Formula, System, Functional, Remark, Surface stress along the cell's 10.26 Å edge (positive if tensile) [N/m], Surface stress perpendicular to the cell's 10.26 Å edge (positive if tensile) [N/m], Magnitude of the shear surface stress along the cell's 10.26 Å edge [N/m]
M-phase (P21/c) ZrO2 (001) film with 6 layers of metal ions and vacuum on both sides, adsorbate-free (2 × 1) surface unit cell, r²SCAN+rVV10, not checked against measurements, 0.05, 3.32, 0.16